When bis(cyclopentadienyl)cobalt adsorbed on amorphous HfO₂ film surface with an areal OH density of 6.7/nm² (slab cell with a surface area of 1.19 nm²) is calculated with r2SCAN+rVV10 (remark: one patch of a glass that a learned potential made), the change in surface dipole moment per simulation cell upon adsorption (positive when its positive end faces outward) is 0.04 e Å, the ZPVE contribution to the adsorption energy is 0.05 eV and the harmonic adsorption entropy at 250 °C and 1 bar is -171 J/(mol K).
When the reaction Mo(CO)6 → Mo(CO)5* + CO* at a full inhibitor layer of 1-octanethiol (bound by OctSH → C8H17S* + ½ H2; 5.6 per nm²) on TiN(100) (clean surface) (1.78 nm² slab cell, gas phase at 10 Pa) is calculated with transition-state theory on optB88-vdW//r2SCAN+rVV10 (remark: not checked against measurements; from a constrained structure, not a true saddle; other bonds change too; the final products' energy is unknown; with estimated vibrations), the log10 of the site-normalized net reaction rate in s⁻¹ at 150 °C, with competing channels neglected is -102.3, the log10 of the site-normalized net reaction rate in s⁻¹ at 250 °C, with competing channels neglected is -83.1 and the log10 of the site-normalized net reaction rate in s⁻¹ at 350 °C, with competing channels neglected is -70.1.
When the reaction O-H* + Ru(tmm)(CO)3 → O-Ru(CO)3(tmm·H)* (Ru(tmm)(CO)3 = tricarbonyl(trimethylenemethane)ruthenium) on GaN(0001), with OH on three in four of the top Ga atoms and H2O on the rest (1.05 nm² cell) is calculated with r2SCAN+rVV10 (remark: this method missed its lab check on barriers; other bonds change too; the polar slab has an unscreened field; the slab has a lower form), the activation barrier from the adsorbed state is 1.30 eV and the saddle-point energy relative to the isolated reactants is 0.77 eV.
We ran transition-state theory on optB88-vdW//r2SCAN+rVV10 on HfCl4 adsorbed on a full inhibitor layer of butanethiol (bound by BuSH + NH2* → C4H9S* + NH3; 3.4 per nm²), less one molecule per cell, on Si(100)-2×1 fully covered by H–Si–Si–NH₂ dimers with the same orientation along the row (1.18 nm² slab cell, gas phase at 10 Pa) (remark: not checked against measurements; with estimated vibrations) and found that its log10 θ_mol,eq (fractional, non-reactive) at 250 °C is -0.2.